Calculated properties

Crystal & Symmetry & Method & Bulk modulus B0 [GPa] & observed \\
\hline
Bi2Zr5O13 & P21/c & DFT (r2SCAN) & 108 & - \\
Al2SeS2 & Cc & r2SCAN+rVV10 & 39 & - \\
La2Pd3Ga2 & Cmcm & DFT (r2SCAN) & 93 & - \\
CrSi2O7 & C2 & DFT (r2SCAN) & 23 & - \\
SrPmCdF7 & P-1 & r2SCAN+rVV10 & 106 & - \\
molybdenum monocarbide & P213 & DFT (r2SCAN) & 273 & - \\
Cu21Mn3Si3O12(PO4)5 & P1 & DFT (r2SCAN) & 72 & - \\
BaLaTi2N4 & P4mm & DFT (r2SCAN) & 142 & - \\
H7Si14C14O3 & R-3 & DFT (r2SCAN) & 71 & - \\
Ca7Al4Ge6 & Amm2 & DFT (r2SCAN) & 52 & - \\
Ca5In2Te6 & R-3m & DFT (r2SCAN) & 36 & - \\
La2Os3Rh & P63/mmc & DFT (LDA) & 194 & - \\
TaRhGe & Pnma & DFT (r2SCAN) & 236 & - \\
Y6Ni23 & P3m1 & DFT (r2SCAN) & 143 & - \\
Gd2MgHfO6 & Ibca & DFT (r2SCAN) & 142 & - \\
barium vanadate chloride & P63/m & r2SCAN+U & 61 & - \\
Ag2HgSiTe4 & I-4 & r2SCAN+rVV10 & 47 & - \\
Sr5NiPd2Zn2 & Cmc21 & DFT (r2SCAN) & 31 & - \\
CuZnP & F-43m & DFT-PBEsol & 111 & - \\
MoZn4In8Sn3Sb15Te & Pm & r2SCAN+rVV10 & 47 & - \\
Mg8TiHg5Zn2 & Pmm2 & DFT (r2SCAN) & 58 & - \\
MoO3 & P-421c & r2SCAN+U & 35 & - \\
Mg2NiO3 & C2/m & r2SCAN+U & 181 & - \\
Ni4B3 & C2/c & DFT (r2SCAN) & 235 & - \\
arsenic anhydride & P21/c & DFT (r2SCAN) & 104 & As2O5 (P212121): bulk modulus = 78.1 GPa \\
1T'-tantalum(IV) telluride & - & r2SCAN+D4 & 37 & - \\
FrScO2 & P4/nmm & r2SCAN+rVV10 & 44 & - \\
SrLa2Cu2O6 & I4/mmm & DFT (r2SCAN) & 142 & - \\
NiTi7V7O24(PO4) & P1 & r2SCAN+U & 134 & - \\
K2PbZnO4 & Pc & DFT (r2SCAN) & 44 & - \\
GeO & P212121 & DFT (r2SCAN) & 30 & - \\
Rb2Zr21O6N18 & P-62m & DFT (r2SCAN) & 174 & - \\